Simulation summary

We ran r²SCAN+rVV10 on Hf₃Al₃C₅(0001) [P6₃/mmc]/PtSb(101̄0) [P6₃/mmc] and found that its work of separation is 2.28 J/m², its shortest distance across is 2.49 Å and its contact potential is -0.955 eV.
When PbHfO₃/Sr₀.₅Pb₀.₅HfO₃ grown on KTa₀.₇₅Nb₀.₂₅O₃(001) is calculated with a dielectric-dependent hybrid with spin–orbit coupling (remark: this method failed a lab check: barrier for electrons), the electron barrier from the first layer into the second is 0.772 eV.
We ran r²SCAN+rVV10 with HSE06 band edges on a Ge(110) [Fd3̄m]/NaCl(100) [Fm3̄m] stack, coincidence cell 2 and found that its valence offset (film less substrate) is 3.08 eV and its conduction offset (film less substrate) is -2.93 eV.
We ran r²SCAN+rVV10 on CuAl(001) [C2/m]/Cr₅B₃(112) [I4/mcm] and found that its work of separation is 4.17 J/m², its shortest distance across is 2.00 Å and its contact potential is 0.463 eV.
When In₂Ge₂O₇(110) [C2/m]/Te(101̄0) [P3₁21] is calculated with r²SCAN+rVV10, the work of separation is 0.342 J/m², the shortest distance across is 2.60 Å and the interface dipole is 0.642 eV.
When C2/c LuNbO4(110) on Pmn21 AgCd2GaS4(100) is calculated with r²SCAN+rVV10 with HSE06 band edges, the valence offset (film less substrate) is -1.74 eV and the conduction offset (film less substrate) is 1.24 eV.
When a BaTe(100) [Fm3̄m]/Mg₂V₂O₇(010) [P1̄] stack is calculated with r²SCAN+rVV10 with HSE06 band edges, the valence offset (film less substrate) is 3.50 eV and the conduction offset (film less substrate) is 1.32 eV.
We ran r²SCAN+rVV10 on Ir(110) [Fm3̄m]/SnO₂(100) [P4₂/mnm] and found that its shortest distance across is 1.95 Å and its interface dipole is -1.66 eV.